Calculated properties

CdMg2ZnSe2Te2 (Cmm2) was studied in GGA-PBE, where its Mg–neighbour distance averaged over the 4 closest atoms equals 2.704 angstrom.
Within PBE+D3(BJ), InAlP₂ (Cm, No. 8) (remark: doubtful: it includes the strain energy of another functional's geometry) is found to have a formation energy per atom of -0.38 eV per atom.
Within PBE+D3(BJ), neutral germanium on the sulfur site (Ge_S) in GeS₂ (P4₂/nmc, No. 137) (24-site supercell) is found to have a mean outward NN displacement Δr around the defect of -0.056 angstrom and a max. displacement of host atoms of 0.427 angstrom.
HgCdTe2 (P-4m2) was studied in PET-OMat-S (machine-learned potential), where its Hill-averaged shear modulus GH equals 13.46 GPa, its Young's modulus (Voigt–Reuss–Hill average) equals 35.54 GPa, its elastic stiffness constant C11 equals 55.24 GPa, its elastic stiffness constant C12 equals 16.12 GPa, its elastic stiffness constant C13 equals 27.71 GPa and its elastic stiffness constant C33 equals 43.06 GPa.
TiNiSi₂ (Pmmn, No. 59) was studied in PET-OMat-S (machine-learned potential), where its Hill-averaged shear modulus GH equals 61.21 GPa and its Young's modulus (Voigt–Reuss–Hill average) equals 160.1 GPa.
A neutral interstitial hydrogen atom (Hᵢ) in Al₃GaO₆ (R3, No. 146) (supercell size: 40 atoms, reference: pure elements) was studied in WC (remark: doubtful: it includes the strain energy of another functional's geometry), where its ΔEf equals 3.39 eV.
Cd₃ZnS₄ (P-42m, No. 111) (biaxially strained by -0.5% in the (001) plane) was studied in GGA-PBEsol, where its computed largest eigenvalue gap in the neighborhood of the Fermi level equals 1.201 eV and its computed electronic gap between occupied and empty levels equals 1.201 eV.
Si substituting for Ga (site 2 of 2) in In3Ga2Al3N8 (P3m1) (1 in 6) was studied in GGA-PBEsol, where its substitution energy equals -0.51 eV.